DFT results

Formula, Symmetry, Functional, Result
monoclinic AgScV2O7, C2, r2SCAN, elastic stiffness constant C44 52.3 GPa; elastic stiffness constant C55 52.8 GPa; elastic stiffness constant C66 27.3 GPa; elastic stiffness constant C15 -8.5 GPa; elastic stiffness constant C25 14.6 GPa; elastic stiffness constant C35 13.9 GPa
orthorhombic YNiSi3, Cmmm, r2SCAN, shear modulus of elasticity 94.0 GPa; Young's modulus of elasticity 227 GPa; Poisson ratio (ν) 0.21; ρ 4.74 g/cc; hydrostatic bulk modulus 126 GPa; universal anisotropy index A^U 0.12
Li3TaO4, P2/c, r2SCAN, energy separation between the two highest valence bands 0.00 eV
tetragonal CsKCd2F6, P4/mmm, r2SCAN, hole effective mass mh* in the (001) plane 1.2 m₀; hole eff. mass (c direction) 0.89 m₀
orthorhombic ZrP2, Pnma, r2SCAN, Vzz(Zr) 1.82 ×10²¹ V/m²; asymmetry parameter η of the Zr EFG tensor 0.83; unsigned quadrupole coupling constant (QCC) of Zr 7.76 MHz; highest zero-field quadrupole resonance frequency of the Zr nuclei 2.11 MHz
monoclinic BaNp2F8, C2/m, r²SCAN+U, volume 16 Å³/atom
trigonal AgNiInF6, P-31c, r²SCAN+U, elastic stiffness constant C11 109 GPa; elastic stiffness constant C12 68.6 GPa; elastic stiffness constant C13 40.4 GPa; elastic stiffness constant C33 42.3 GPa; elastic stiffness constant C44 14.5 GPa; elastic stiffness constant C15 5.2 GPa
monoclinic La4As2PS, P2/m, r²SCAN+rVV10, mean Bader atomic volume of lanthanum 22.7 Å3; mean Bader atomic volume of arsenic 34.6 Å3; mean Bader atomic volume of phosphorus 33.0 Å3; mean Bader atomic volume of sulfur 30.2 Å3
monoclinic Cs2HAsO4·2H2O, P21/c, r²SCAN shifted to the HSE06 gap, "refractive index (589 nm, 6° from c) 1.58; refractive index along the b axis at 589 nm 1.59; RI at 589 nm (almost normal to the bc plane) 1.60"
monoclinic VP3O9, Cc, r²SCAN+U, μ_0M_s 0.14 T
tetragonal Ti2WAl, P4/mmm, r2SCAN, reflectance (λ = 450 nm) 53 %; reflectance (λ = 550 nm) 56 %; reflectance (λ = 633 nm) 53 %; reflectance (λ = 650 nm) 53 %
monoclinic C13H13OP, Pc, r²SCAN+rVV10, hole eff. mass (c direction) 4.8 m₀; effective mass of holes in the b direction 7.4 m₀; hole effective mass perpendicular to the bc plane 47 m₀